First-principles data

When a Zn atom (bonded to 4 O; 2.42 Å from the defect) (the lower in coupling of 2 such) at interstitial H (charge +1; as a hydroxyl; nearest metals Ga at 2.2 Å, Zn at 2.4 Å, Zn at 2.4 Å, Zn at 2.5 Å and In at 2.7 Å) in a-InGaZnO4 model prepared by cooling at 3 K/ps is calculated with HSE06 on r2SCAN geometries (remark: such values missed their lab check; a learned potential made the glass), the quadrupole coupling C_Q of ⁶⁷Zn is -27.0 MHz. When the PtSSe/PtS2 heterobilayer, PtSSe top layer (S-Pt-Se from below) offset by 5/12 of the cell's long diagonal from AbC CaB stacking (strain-matched to a common lattice, stacking letters run upward with anion sites capitalized, AbC AbC falls at 1/3) is calculated with r2SCAN+rVV10 (remark: not checked against measurements), the energy relative to AbC AbC stacking is 23.56 meV per unit cell, the interlayer spacing between the facing atomic planes is 2.871 Å and the electrostatic potential step (vacuum above minus below) is 704.7 mV. When a nearest-neighbor Sn_Ga–Li_Ga pair in α-GaN (charge 0, spin 1/2, about C1 symmetry, nucleus: Li with 4 N at 1.94 to 2.34 Å, part of the defect, 2.34 Å from the atom with the most spin) is calculated with DD-PBE0 on HSE06 geometries, the isotropic ⁷Li hyperfine coupling a is -5.52 MHz, the axial ⁷Li hyperfine coupling b (A∥ = a + 2b) is 2.86 MHz, the quadrupole coupling eQVzz/h of ⁷Li is -0.35 MHz and the net spin on the atom (in its Voronoi cell) is 0.024 electrons. We ran rev-vdW-DF2 on adsorbed Al(acac)(CH3) on the aluminum-terminated (10-11) face of Ni2Al3 (acac: acetylacetonate) and found that its longest C-O bond length within the adsorbate is 1.49 Å.